We ran r2SCAN on a Zn atom (bonded to 4 O; 3.62 Å from the defect) at an O vacancy holding one H (charge +1; as H on metal; the missing O was bonded to 1 In, 1 Ga and 2 Zn; nearest metals Ga at 1.8 Å, Zn at 1.9 Å, In at 2.4 Å, Zn at 2.6 Å and Ga at 3.6 Å) in amorphous In-Ga-Zn oxide (In:Ga:Zn = 1:3:2) (remark: such values missed their lab check; a learned potential made the glass) and found that its ⁶⁷Zn NMR quadrupolar coupling parameter C_Q is 17.6 MHz and its EFG asymmetry parameter η is 0.67.
We ran r2SCAN with semicore states on a Zn atom (bonded to 5 O at 1.94 to 2.40 Å) in am-InGaZnO4 (defect-free, melt-quenched sample 1) (remark: such values missed their lab check; a learned potential made the glass) and found that its ⁶⁷Zn NMR quadrupolar coupling parameter C_Q is -17.3 MHz.
When a Zn atom (bonded to 4 O at 1.87 to 2.05 Å) in amorphous In-Ga-Zn oxide (In:Ga:Zn = 3:1:2) (defect-free, quenched sample 5) is calculated with LAK on r2SCAN geometries (remark: such values missed their lab check; a learned potential made the glass), the ⁶⁷Zn NMR quadrupolar coupling parameter C_Q is -27.8 MHz.
We ran r2SCAN with semicore states on a Zn atom (bonded to 4 O at 1.92 to 2.09 Å) in amorphous InZnO_x (In/Zn = 1/2) (defect-free, melt-quenched sample 2) (remark: such values missed their lab check; a learned potential made the glass) and found that its ⁶⁷Zn NMR quadrupolar coupling parameter C_Q is 21.8 MHz.